r2SCAN on HSE06 geometries gives the vacancy-scandium pair (V_N–Sc_Ga) in GaN (charge +2, spin 1/2, about Cs symmetry, nucleus: Ga with 4 N at 1.93 to 2.00 Å, 5.52 Å from the atom with the most spin, mean of 2 alike) (remark: rough, as it's sensitive to the k-mesh; the isotropic part lacks core polarization; in a test radical the isotropic part was over 25% off the all-electron value) a Fermi contact term for ⁶⁹Ga of 30.2 MHz and a ⁶⁹Ga anisotropic hyperfine parameter b (A∥ = a + 2b) of 2.25 MHz.